Simulation summary

- Mg2Ag2Ga2Se5I in P1, close pair: DFT-PBEsol (remark: doubtful) pair interaction energy (negative = attractive) -0.452 eV
- Ru7ZnSi8 in Cmmm, pair in the middle configuration: PET-OMat-S (machine-learned potential) pair interaction energy (negative = attractive) -0.175 eV